The complex formed by Nb substituting for Zr and C substituting for O (Nb_Zr–C_O) in monoclinic zirconium(IV) oxide (charge 0, spin 1/2, on the O site with 4 Zr at a mean 2.21 Å, about C1 symmetry, nucleus: Zr with 6 O at 2.04 to 2.29 Å and 1 C at 2.38 Å, 2.38 Å from the atom with the most spin) was studied in DD-PBE0 on HSE06 geometries (remark: not checked against measurements; this charge is never the stable one), where its CQ(⁹¹Zr) equals -21.5 MHz.